DFT results

Compound	Space group	Method	Remark	Heat of formation [eV per atom]	experimental value
orthorhombic Ta3Ti2WRu6	#44	r2SCAN meta-GGA	-	-0.46	-
monoclinic ZrSnSe4	#12	r²SCAN+rVV10	doubtful: it includes the strain energy of another functional's geometry	-0.95	-
monoclinic MgCu2In2S5	#8	GGA-PBEsol	-	-0.69	-
VO2	C2/m	DFT-LDA	doubtful: it includes the strain energy of another functional's geometry	-2.65	VO2 (P21/c): formation enthalpy = -715.5 kJ/mol, or -2.472 eV/atom (298 K)